First-principles data

- an O vacancy near the interface of amorphous SiO2 on amorphous InGaZnO4, 4.3 Å into the amorphous InGaZnO4 from interface 2, at a site bonded to 4 Zn: HSE (remark: one site in one model; one charge is only metastable; the glass itself may hold the carrier; a nearby site is lower; a lower state of another sort isn't counted; includes a wider rearrangement of the stack; not converged with the cell's size; a lower structure may be missing; this method missed its lab check; includes rebonding) mass-weighted displacement ΔQ between the charge states (+2/0) 21.5 amu^½ Å
- antipolar orthorhombic (Pbca) HfO2 with Zr on 25% of the cation sites, with the dopants filling adjacent cation planes in turn, normal to the polar phase's a axis, Hf24Zr8O64 supercell, cell shape and volume relaxed to zero stress: r²SCAN shortest edge of the pseudocubic cell 5.015 Å, middle edge of the pseudocubic cell 5.071 Å, longest edge of the pseudocubic cell 5.240 Å
- amorphous InGaZnO4 (a-InGaZnO4), O atom (bonded to 2 Ga and 1 Zn; 2.96 Å from the defect) at interstitial H (charge -1; as a hydroxyl; nearest metals Zn at 2.4 Å, Zn at 2.5 Å, Zn at 2.6 Å, In at 2.6 Å and Ga at 2.8 Å): r²SCAN (remark: such values missed their lab check; a learned potential made the glass; it may ionize in a larger cell; metals trap two of the electrons, and in HSE06 such forms are almost never as stable as charge +1) quadrupole coupling C_Q of ¹⁷O 5.00 MHz, field-gradient asymmetry η 0.67
- (0001) LaF3, ligand transfer F* + SiCl4 → Cl* + SiFCl3, which hands Cl to a top La atom (originally bonded to 9 F; already with 2 Cl in place of as many F), surface area of 1.33 nm² per cell: r2SCAN+rVV10 (remark: other bonds change too) zero-point correction to the activation barrier (from the adsorbed state) 0.01 eV, zero-point correction to the transition-state energy (relative to the separated reactants) 0.03 eV, zero-point correction to the reaction energy (from the separated reactants to the separated products) 0.02 eV
- adsorbed C2H5 on Cu(111): RPBE//rev-vdW-DF2 (remark: the same calculation in rev-vdW-DF2 missed its lab check) formation energy (against CH4(g) and H2(g)) 2.37 eV
- gaseous GeH2(vinyl), name: dihydrido(vinyl)germanium: ωB97M-V//ωB97X-D3(BJ) Ge 4p share of the orbital emptied by vertical ionization 68 %, C 2p share of the orbital emptied by vertical ionization 15 %, Ge 4s share of the orbital emptied by vertical ionization 8 %, H 1s share of the orbital emptied by vertical ionization 6 %, root-mean-square radius of the orbital emptied by vertical ionization 1.8 Å
- (111)-oriented polar orthorhombic Hf0.5Zr0.5O2 (space group Pca2_1) between short-circuited (0001)-oriented ruthenium electrodes, 6 cation layers, ordered alloy, hcp Ru strained to match the film, abrupt interfaces, single domain, P referenced to cubic fluorite, 1/2 extra F per outermost cation at the top interface, P pointing away from that interface: PBEsol on r2SCAN+rVV10 geometries (remark: not checked against measurements) shift of the top interface's electron barrier from the stoichiometric interface's -0.03 eV
- gas-phase dissociative ionization e⁻ + SiF(OMe) → Si(OMe)⁺ + F + 2 e⁻: B2GP-PLYP-D3(BJ)//ωB97X-D3(BJ) (remark: not checked against measurements) thermochemical threshold energy at 0 K 12.61 eV